First-principles data

1. zinc-blende InAs [F-43m, no. 216], sulfur at the arsenic position (SAs), defect charge of +1: hybrid DFT (HSE06) d_S–In (4 nearest In) 2.68 angstrom, stretching force constant between sulfur and each of its 4 nearest indium atoms 2.0 eV/Å²